Relaxed structures from a DFT study of F on O's site in amorphous In-Ga-Zn oxide (In:Ga:Zn = 2:3:1)

They can include metastable forms and reference structures, such as a clean host or a free molecule. Learned potentials proposed many of the starting structures, and made any amorphous part.

A periodic cell (FGa36In24O101Zn12, charge -1), relaxed in r2SCAN:
174
Lattice="13.0269 0 0 0 13.0269 0 0 0 13.0269" pbc="T T T"
O 9.543 1.678 0.001
O 0.699 0.432 0.086
O 3.795 5.714 0.07
Ga 3.843 9.734 0.105
Ga 9.52 8.684 0.207
O 6.828 6.635 0.277
O 11.205 9.6 0.286
O 5.513 10.644 0.456
Ga 9.924 13.016 0.519
O 3.251 0.273 0.703
O 2.923 8.229 0.693
Ga 1.909 12.017 0.744
O 8.405 12.073 0.868
Ga 4.809 12.365 1.032
In 4.366 3.991 1.143
Zn 6.739 9.151 1.129
O 6.001 2.572 1.196
In 9.999 3.309 1.277
O 0.563 6.306 1.343
O 2.465 3.162 1.378
Ga 12.585 4.738 1.394
O 12.091 2.864 1.452
O 3.385 10.998 1.76
In 12.711 0.899 1.899
O 9.511 8.142 1.958
O 0.558 11.6 2.022
Ga 6.636 6.317 2.053
In 12.162 10.019 2.086
O 10.772 0.253 2.187
O 10.815 5.056 2.21
Zn 3.818 7.448 2.177
O 5.779 7.96 2.394
O 5.998 12.938 2.384
Ga 7.548 11.854 2.491
Ga 6.673 1.69 2.672
O 8.549 2.463 2.657
O 5.375 5.068 2.697
O 8.172 5.682 2.76
Ga 9.87 6.547 2.936
O 7.437 10.044 2.899
Ga 1.755 3.065 3.046
O 0.58 8.886 2.998
O 0.513 4.415 3.235
O 2.907 6.074 3.151
In 2.179 10.222 3.222
O 1.101 1.347 3.329
In 0.943 6.796 3.364
O 10.634 10.383 3.415
Ga 9.075 9.347 3.653
O 3.517 8.694 3.762
O 11.954 6.59 3.924
Zn 5.546 9.297 3.909
O 8.13 12.831 3.886
In 9.744 1.107 3.983
O 6.176 2.664 4.12
In 7.919 4.047 4.08
Ga 4.109 5.057 4.085
O 3.225 3.417 4.2
In 11.761 4.472 4.304
O 9.525 7.695 4.412
O 11.249 2.417 4.58
O 9.755 4.864 4.89
O 1.655 11.208 4.919
O 5.028 10.798 5.001
In 1.186 0.213 5.114
Zn 11.474 7.966 5.092
Zn 11.129 11.206 5.091
O 3.354 0.527 5.162
Ga 3.386 7.803 5.393
O 8.69 10.132 5.416
O 8.566 2.324 5.493
O 1.512 7.324 5.48
O 6.811 4.932 5.608
Ga 4.715 12.456 5.646
Ga 3.239 2.286 5.654
O 4.216 5.945 5.706
O 5.338 8.216 5.725
O 9.95 12.706 5.762
O 12.46 12.537 5.876
Zn 9.171 6.316 6.042
O 11.979 9.613 5.975
In 7.92 12.109 5.961
O 6.233 0.344 6.074
O 1.449 2.139 6.118
In 6.601 2.451 6.208
Ga 6.163 6.534 6.279
In 10.251 3.139 6.375
O 12.202 4.345 6.535
In 0.994 10.006 6.486
O 3.012 9.236 6.677
O 10.824 7.154 6.774
O 7.758 7.407 6.753
Ga 4.879 9.853 6.795
O 4.525 2.754 6.889
Ga 7.976 9.199 6.868
Ga 11.191 0.089 7.087
Ga 0.68 3.46 7.149
O 2.02 4.753 7.091
Ga 1.631 6.585 7.229
O 6.647 10.431 7.193
O 4.339 11.703 7.395
O 11.005 1.753 7.746
O 9.574 4.661 7.673
In 4.017 4.83 7.734
In 11.046 8.898 7.888
O 1.252 11.62 7.852
O 5.748 5.926 8.003
O 8.096 12.61 8.102
O 7.179 2.851 8.208
In 11.386 5.713 8.19
O 9.14 9.554 8.277
O 0.236 6.691 8.424
Ga 3.153 8.032 8.539
O 12.92 9.465 8.538
O 11.179 11.83 8.467
Ga 2.923 12.104 8.482
O 2.824 0.948 8.561
O 4.753 8.938 8.626
Zn 6.111 11.866 8.578
Ga 4.444 1.894 8.69
O 0.412 2.872 8.863
Ga 8.422 4.013 8.933
Ga 12.889 11.449 9.108
O 5.594 0.644 9.224
O 3.962 3.503 9.336
F 3.467 6.221 9.446
In 9.211 11.405 9.415
In 7.613 1.162 9.533
Zn 11.273 2.561 9.482
O 10.843 7.44 9.547
Ga 1.417 1.521 9.599
Ga 6.543 6.274 9.617
Ga 0.328 8.013 9.739
O 9.3 2.635 9.911
O 0.294 0.084 10.006
O 11.588 4.65 9.968
O 7.147 7.977 10.017
O 2.084 8.664 9.99
O 8.118 5.398 10.066
O 3.139 11.43 10.103
Zn 9.1 8.265 10.218
Ga 5.747 9.203 10.196
O 6.579 10.823 10.199
O 10.085 10.022 10.732
Ga 1.937 10.33 10.817
O 0.037 10.648 10.844
O 8.507 12.741 10.878
O 5.535 5.637 10.979
In 3.724 4.575 11.103
O 1.731 2.316 11.207
In 0.204 3.82 11.152
O 11.872 2.147 11.267
O 7.092 2.364 11.287
O 1.756 5.193 11.325
In 11.308 6.293 11.388
O 0.02 7.537 11.478
Ga 12.563 0.536 11.668
Ga 8.846 2.734 11.711
O 4.722 8.757 11.689
Ga 11.458 10.571 11.778
O 9.567 7.257 12.038
Zn 8.09 5.805 12.103
In 7.209 11.543 12.107
O 4.285 2.878 12.28
Zn 5.143 6.966 12.338
O 11.243 12.359 12.341
Ga 5.833 1.865 12.488
O 5.796 0.055 12.584
O 12.125 4.846 12.628
O 2.265 10.612 12.567
O 9.085 4.268 12.665
In 1.721 6.736 12.723
O 7.985 9.565 12.78
Zn 2.554 1.846 12.872

A periodic cell (FGa36In24O101Zn12, charge -1), relaxed in HSE06:
174
Lattice="13.0269 0 0 0 13.0269 0 0 0 13.0269" pbc="T T T"
O 9.547 1.681 0.01
O 0.683 0.429 0.11
O 3.794 5.69 0.057
Ga 3.842 9.725 0.099
Ga 9.522 8.685 0.203
O 6.821 6.613 0.28
O 11.205 9.605 0.29
O 5.501 10.64 0.465
Ga 9.928 13.023 0.529
O 3.252 0.249 0.689
O 2.94 8.204 0.669
Ga 1.908 12.003 0.755
O 8.408 12.082 0.863
Ga 4.813 12.358 1.035
In 4.364 3.987 1.13
Zn 6.748 9.174 1.146
O 5.99 2.574 1.192
In 9.976 3.318 1.285
O 0.563 6.3 1.342
O 12.055 2.882 1.442
O 2.49 3.139 1.392
Ga 12.556 4.754 1.393
O 3.374 10.989 1.77
In 12.696 0.936 1.892
O 9.492 8.14 1.949
O 0.561 11.573 2.016
Ga 6.616 6.309 2.053
In 12.175 10.01 2.08
O 10.777 0.268 2.193
O 10.794 5.075 2.211
Zn 3.812 7.462 2.188
O 5.783 7.961 2.397
O 6.01 12.951 2.379
Ga 7.558 11.869 2.489
Ga 6.664 1.71 2.67
O 8.54 2.474 2.664
O 5.346 5.071 2.686
O 8.144 5.678 2.774
Ga 9.829 6.547 2.922
O 7.455 10.061 2.899
Ga 1.753 3.066 3.045
O 0.589 8.877 2.978
O 2.894 6.079 3.145
O 0.495 4.394 3.214
In 2.169 10.22 3.225
O 1.079 1.352 3.326
In 0.944 6.796 3.358
O 10.662 10.364 3.419
Ga 9.086 9.357 3.653
O 3.506 8.699 3.769
Zn 5.527 9.29 3.921
O 8.151 12.827 3.888
In 9.738 1.119 3.985
O 11.993 6.572 3.951
O 6.189 2.67 4.134
In 7.924 4.049 4.101
Ga 4.086 5.061 4.078
O 3.213 3.418 4.205
In 11.763 4.481 4.309
O 9.541 7.698 4.396
O 11.23 2.435 4.572
O 9.759 4.864 4.892
O 1.635 11.215 4.906
O 5.013 10.794 5.013
In 1.19 0.221 5.099
Zn 11.477 7.95 5.1
Zn 11.15 11.2 5.098
O 3.358 0.524 5.168
Ga 3.377 7.807 5.401
O 8.689 10.139 5.414
O 8.57 2.332 5.495
O 1.531 7.293 5.47
O 6.851 4.965 5.616
Ga 3.246 2.283 5.653
O 4.223 5.934 5.697
O 5.312 8.213 5.736
Ga 4.716 12.45 5.657
O 9.966 12.707 5.758
O 12.476 12.552 5.881
Zn 9.155 6.319 6.037
O 12.001 9.603 5.988
In 7.942 12.111 5.959
O 6.247 0.326 6.056
O 1.46 2.134 6.114
In 6.612 2.419 6.211
Ga 6.157 6.54 6.281
In 10.252 3.147 6.369
O 12.211 4.337 6.534
In 0.994 10.041 6.494
O 7.747 7.431 6.735
O 2.99 9.249 6.675
O 10.81 7.146 6.779
Ga 4.871 9.855 6.799
O 4.534 2.745 6.886
Ga 7.982 9.213 6.871
Ga 11.201 0.104 7.08
Ga 0.687 3.451 7.148
O 2.024 4.745 7.109
Ga 1.634 6.577 7.22
O 6.643 10.429 7.188
O 4.333 11.706 7.402
O 11 1.764 7.732
O 9.595 4.645 7.686
In 4.018 4.831 7.736
In 11.053 8.873 7.891
O 1.253 11.615 7.875
O 5.736 5.931 8
O 8.105 12.602 8.097
O 7.207 2.833 8.194
In 11.394 5.709 8.182
O 9.165 9.571 8.262
O 0.224 6.72 8.394
Ga 3.153 8.037 8.528
O 11.188 11.869 8.476
Ga 2.924 12.11 8.494
O 2.825 0.95 8.581
O 4.746 8.945 8.624
O 12.893 9.478 8.558
Zn 6.123 11.857 8.584
Ga 4.442 1.894 8.687
O 0.415 2.855 8.853
Ga 8.432 4.002 8.933
Ga 12.883 11.452 9.122
O 5.607 0.653 9.199
O 3.981 3.506 9.331
F 3.439 6.209 9.439
In 9.241 11.417 9.401
In 7.617 1.156 9.527
Zn 11.277 2.566 9.477
O 10.829 7.428 9.54
Ga 1.411 1.518 9.612
Ga 6.537 6.269 9.613
Ga 0.346 8.02 9.725
O 9.3 2.631 9.922
O 0.299 0.082 10.024
O 11.615 4.664 9.961
O 7.143 7.972 10.006
O 2.084 8.691 9.967
O 8.095 5.378 10.063
O 3.121 11.449 10.117
Zn 9.101 8.272 10.22
Ga 5.743 9.196 10.196
O 6.552 10.82 10.216
O 10.088 10.037 10.728
Ga 1.931 10.339 10.824
O 0.034 10.656 10.857
O 8.497 12.725 10.854
O 5.511 5.644 10.959
In 3.724 4.566 11.097
O 1.713 2.308 11.219
In 0.198 3.819 11.164
O 11.883 2.147 11.26
O 7.097 2.335 11.29
O 1.76 5.169 11.345
In 11.329 6.309 11.371
O 0.043 7.524 11.455
Ga 12.568 0.54 11.678
Ga 8.842 2.722 11.717
O 4.731 8.753 11.691
Ga 11.452 10.582 11.784
O 9.586 7.258 12.037
Zn 8.105 5.806 12.108
In 7.213 11.544 12.1
O 4.29 2.871 12.272
Zn 5.14 6.954 12.337
O 11.239 12.367 12.345
Ga 5.832 1.856 12.489
O 5.806 0.048 12.595
O 12.124 4.867 12.62
O 2.268 10.604 12.571
O 9.063 4.251 12.679
In 1.724 6.709 12.732
O 7.993 9.575 12.786
Zn 2.565 1.837 12.873
